Calculated properties

SmRu3B2 in P6/mmm, La-for-Sm substitution (La(Sm)), site fraction 1/6 by r²SCAN => energy of substitution -0.24 eV
Ga2AlBAs4(010) surface in Cm, 7.7 Å thin film by GGA-PBEsol => E_vac − E_CBM 4.35 eV
Sc4Ru3Si(110) surface in P4/mmm, 9.1 Å thin film by HSE06 => mean density of states in a window of roughly ±0.2 eV centred on EF 0.533 states/eV per atom
CsZn4P3 in P4/mmm, K-for-Cs substitution (K(Cs)), site fraction 1/4 by optB88-vdW (remark: doubtful: it includes the strain energy of another functional's geometry) => energy of substitution 0.28 eV
Cu2HgSiSe2Te2 in Fmm2 by LDA (remark: doubtful: it includes the strain energy of another functional's geometry) => formation enthalpy -0.08 eV/atom
SnSi4C(100) surface in Imm2, 7.1 Å thin film by PBEsol+D3 => workfunction 4.93 eV
Ti3IrRh2(110) surface in P4/mmm, 8.2 Å thin film by r²SCAN => surface formation energy 2.12 J m⁻²
PtCo2RuAl4 in I4/mmm by r²SCAN => volume per atom 12.6 Å3/atom
Ga2In8As3PSb6 in Pm by r²SCAN => ΔH_mix relative to GaIn4As2Sb3 (R3m) and GaIn4P2Sb3 (R3m) 0.254 meV/atom
ZrTiPd2Cu2Al2 in P-4m2, neutral Cu on the Ti site (Cu(Ti)), 32-atom supercell, elemental reference states by HSE06 (remark: doubtful: it includes the strain energy of another functional's geometry) => ΔEf 1.58 eV
La2Zn4Ga3Sn in C222 by r²SCAN => cell length a 6.186 Å, lattice constant b 6.197 Å, unit-cell parameter c 10.64 Å
BaSn3O4 in P-62c by GGA-PBEsol => formation enthalpy -1.76 eV/atom
PtPd3 in P-6m2 by HSEsol => mean density of states in a window of roughly ±0.2 eV centred on EF 1.366 states/eV per atom, ⟨vF⟩ 3.556 10⁵ m/s
TaNb3O10 in P1, neutral Ta on the Nb site (Ta(Nb)) (site 3 of 3), 28-atom supercell, elemental reference states by HSE06 (remark: doubtful) => ΔEf -0.61 eV
Ba4SbTe2Cl in I4/mmm by r2SCAN+D3(BJ)-ATM => formation enthalpy -2.03 eV/atom
LuPd2Si(100) surface in Pnma, 10.7 Å thin film by r²SCAN => surface formation energy 1.83 J m⁻²
Ba2LaTaO6 in R-3, Mg-for-Ba substitution (Mg(Ba)), site fraction 1/6 by r²SCAN => energy of substitution 2.19 eV
Ag2Te2Se(100) surface in C2/m, 3.5 Å thin film by GGA-PBEsol => surface formation energy 0.36 J m⁻²
CaMnCl4 in P2/m by HSE06 => highest spin moment of any atom 4.583 μB
ScNi2Au in P4/mmm, neutral Au on the Ni site (Au(Ni)), 32-atom supercell, elemental reference states by GGA-PBEsol => ΔEf 0.59 eV
AuAg5Te8 in I-4, neutral C interstitial, 28-atom cell by GGA-PBEsol => greatest distance moved by any host atom 0.676 Å
Sc4InAl in Amm2 by LDA => calculated band gap 0.00 eV
Ta5Mo4 in I4/mmm by r²SCAN => mean density of states in a window of roughly ±0.2 eV centred on EF 0.683 states/eV per atom
SnGe2 in I-4m2, (100) surface, 6.3 Å film, hydrogen-capped by HSE06 => calculated Eg (direct) 1.365 eV